With r2SCAN+rVV10, we obtain for TaNb2Se5 (space group Cm, no. 8) a total magnetic moment per atom of 0.00 μB/atom. With HSE06, we obtain for KFeS2 (space group C2/c) a theoretical band gap of 2.47 eV. Experimentally, it has a band gap of 0.35 eV. With r²SCAN, we obtain for Ti3Se (space group Pm-3n, no. 223) a density of 5.89 g cm⁻³, a decomposition energy ΔE_d (compound minus competing phases) of 297 meV per atom, an E_coh per atom of 4.55 eV per atom and a D(E_F) of 1.19 per eV per atom. Calculations on Mg2ZnO3 (space group R3m, no. 160) with HSE06 yield a theoretical min. direct gap of 3.79 eV. Calculations on Mn2Ni3Ga (space group C2/m, no. 12) with r²SCAN yield a max. atomic moment of 3.68 Bohr magnetons, a μ_0M_s of 1.52 T, a modulus of the electron spin polarization P(E_F) of 18 % and a ferromagnetic stabilization energy relative to the lowest competing magnetic order of 38 meV per magnetic atom. Calculations on Al2SeF4 (space group Cmmm, no. 65) with r2SCAN+rVV10 yield a total magnetic moment per atom of 0.00 μB/atom. Calculations on AgScF6 (space group Fm-3m) with r²SCAN yield a volume per atom of 16.8 Å3/atom. With PBEsol, we obtain for a (0001)-oriented surface of LiCoNi4Ga2 (space group R-3m, no. 166) an E_surf of 1.62 J/m^2. With r2SCAN+rVV10, we obtain for Bi2PN (space group C2) a density of 7.43 g cm⁻³, a decomposition energy ΔE_d (compound minus competing phases) of 88 meV per atom, an E_coh per atom of 3.46 eV per atom and a D(E_F) of 0.11 per eV per atom. Calculations on ZnGaTe2I (space group Cm, no. 8) with r2SCAN+rVV10 yield a density of 5.36 g cm⁻³, a decomposition energy ΔE_d (compound minus competing phases) of 22 meV per atom and an E_coh per atom of 2.73 eV per atom. Calculations on a (310)-oriented surface of InSn3Sb (space group C2/m, no. 12) with r2SCAN+rVV10 (remark: perhaps lowered by a distortion) yield an E_surf of 0.68 J/m^2. With r2SCAN+U+rVV10, we obtain for YBiCoO6 (space group P21/c) a max. atomic moment of 2.99 Bohr magnetons, a μ_0M_s of 0.00 T and a ferromagnetic stabilization energy relative to the lowest competing magnetic order of -66 meV per magnetic atom. With PBEsol, we obtain for NbVN2 (space group P6_3/mmc, no. 194) a total magnetic moment per atom of 0.00 μB/atom. With r2SCAN+U, we obtain for Ti2TcO6 (space group P4_2/mnm, no. 136) a density of 5.01 g cm⁻³. Calculations on Sr2Y2O5 (space group Pbam, no. 55) with PET-MAD, harmonic, on a structure that the potential relaxed and DFT didn't yield a MLIP-predicted lowest ω_opt(Γ) (< 0 if imaginary) of 55 1/cm, a highest Γ-point phonon frequency without LO-TO splitting (machine-learning potential) of 584 1/cm, a phonon ω_min over cell-doubling q (ML potential, < 0 if imaginary) of 33 1/cm, a frequency of the most unstable phonon mode with a machine-learned interatomic potential (negative, or 0 if all modes are stable) of 0 1/cm, a phonon ω_max (MLIP) of 593 1/cm and an average phonon frequency from a machine-learning interatomic potential of 272 1/cm. Calculations on Ca3La2Fe2Nb2As2N6S (space group I4/mmm, no. 139) with PBEsol yield a max. atomic moment of 1.32 Bohr magnetons, a μ_0M_s of 0.00 T, a modulus of the electron spin polarization P(E_F) of 0.00 % and a ferromagnetic stabilization energy relative to the lowest competing magnetic order of -21 meV per magnetic atom.